Calculated properties

gas-phase reaction Zn(iBu)2 → ZnH(iBu) + Me2C=CH2 by PBE0-D3(BJ) (remark: not checked against measurements) → enthalpy change of the reaction at 298 K 98.8 kJ mol⁻¹, reaction entropy at 298 K and 1 bar 176 J/(mol K)
exchange reaction ZnCl2(g) + AlH(CH3)2(g) → ZnHCl(g) + Al(CH3)2Cl(g) by PBE0-D3(BJ)//ωB97X-D3(BJ) (remark: not checked against measurements) → ΔH of reaction at 298 K -61.7 kJ mol⁻¹
gas-phase reaction Ni(Me-amd)2 → NiH(Me-amd) + CH3NC(CH3)NCH2, Me-amd: N,N'-dimethylacetamidinate by ωB97M-V//PBE0-D3(BJ) (remark: not checked against measurements; unsure, as CCSD(T) disagrees; a ground state's spin is unsure) → molar reaction enthalpy at 298 K 261.7 kJ mol⁻¹
exchange reaction In(CH3)3(g) + Al(CH3)2Cl(g) → In(CH3)2Cl(g) + Al(CH3)3(g) by PW6B95-D3(BJ)//ωB97X-D3(BJ) (remark: not checked against measurements) → ΔH of reaction at 298 K 8.2 kJ mol⁻¹
the gas-phase protolysis MoO2F2 + HCOOH → MoO2(HCOO)F + HF by PBE0-D3(BJ)//ωB97X-D3(BJ) (remark: the same calculation in ωB97M-V missed its lab check on transition metals' reaction enthalpies) → ΔH of reaction at 298 K 17.8 kJ mol⁻¹
gas-phase abstraction Ru(C6H6)(chd) + CH3 → Ru(cyclo[CH2CHCHCHCHCH])(C6H6) + CH4, chd: 1,3-cyclohexadiene by PBE0-D3(BJ)//ωB97X-D3(BJ) (remark: the same calculation in ωB97M-V missed its lab check on transition metals' reaction enthalpies) → ΔH of reaction at 298 K -78.8 kJ mol⁻¹
formation of WOF3 and CH3F from WOF4 and CH3 via gas-phase abstraction by PW6B95-D3(BJ)//ωB97X-D3(BJ) (remark: the same calculation in ωB97M-V missed its lab check on transition metals' reaction enthalpies; strong spin-orbit coupling is left out) → ΔH of reaction at 298 K 66.3 kJ mol⁻¹
gas-phase reaction CH3CH(CH3)NCHCH3 → CH3CHCH2 + CH3CHNH by r²SCAN-D4//PBE0-D3(BJ) (remark: not checked against measurements) → molar reaction enthalpy at 298 K 94.7 kJ mol⁻¹
gas-phase conversion of HfI4 to Hf(SiH3)I3 via silylation by Si2H6 with release of SiH3I by CCSD(T)//ωB97X-D3(BJ) (remark: not checked against measurements) → ΔH of reaction at 298 K 114.8 kJ mol⁻¹
gas-phase reaction WF6 + Si(OSiH3)3 → WF5 + SiF(OSiH3)3, second reactant: a molecular model of an E′ centre, which is a threefold Si with an unpaired electron; surface modeled: silica by CCSD(T)//ωB97X-D3(BJ) (remark: not checked against measurements; strong spin-orbit coupling is left out) → ΔH of reaction at 298 K -193.4 kJ mol⁻¹
the gas-phase insertion WOF4 + SiH2 → WO(SiH2F)F3 by CCSD(T)//ωB97X-D3(BJ) (remark: the same calculation in ωB97M-V missed its lab check on transition metals' reaction enthalpies) → ΔH of reaction at 298 K -217.9 kJ mol⁻¹
gas-phase reaction SnMe3(OEt) → SnMe3(OH) + C2H4 by ωB97M(2)//PBE0-D3(BJ) (remark: not checked against measurements) → enthalpy change of the reaction at 298 K 56.3 kJ mol⁻¹